compound  symmetry  case  functional  remark  γ_surf [J m-2]
Ti-Rh compound Ti₂Rh₃  I4/mmm, #139  (0 0 1) surface plane, 7.5 Å film  r2SCAN+rVV10  doubtful: it includes the strain energy of another functional's geometry  2.06
calcium silver germanide (CaAgGe₂)  P2₁/m, #11  (0 1 0) surface plane, 6.4 Å film  DFT (LDA)  -  0.90
Fe-Al compound Fe₂Al  P3̄m1, #164  (0001) surface plane, 5.1 Å film  PBEsol+SOC  -  2.83
Mg-Ta-Rh compound MgTaRh₂  I4/mmm, #139  (1 0 0) surface plane, 8.4 Å film  DFT-r2SCAN  -  2.07
Cu-Zn compound Cu₆Zn  R3̄, #148  (101̄1) surface plane, 12.7 Å film  vdW-DF3-opt2  doubtful: it includes the strain energy of another functional's geometry  1.93
La2AlSi  Pmc21  (010) surface, 18.2 Å film  r2SCAN+rVV10+SOC  -  1.29
ZnCd₂S₂Te(0 1 0)  Imm2, #44  6.3 Å film  r2SCAN+D4+SOC  doubtful: it includes the strain energy of another functional's geometry  0.52
Ni-Al compound NiAl₃  Pnma, #62  (0 0 1) surface plane, 12.0 Å film  SevenNet-0 (machine-learned potential)  -  0.66
tantalum nickel phosphide (Ta₄NiP)  P4/mcc, #124  (1 0 1) surface plane, 7.6 Å film  HSEsol  doubtful: it includes the strain energy of another functional's geometry  2.93
Ir-Al compound IrAl₃  Cmcm, #63  (0 0 1) surface plane, 16.9 Å film  DFT-r2SCAN  -  1.94
Sn₃Pd₂RhY₂La(0 1 0)  Amm2, #38  12.9 Å film  GAM  doubtful: it includes the strain energy of another functional's geometry  1.09
GeSiC(0 1 0)  Cm, #8  9.9 Å film  BEEF-vdW  doubtful: it includes the strain energy of another functional's geometry  1.05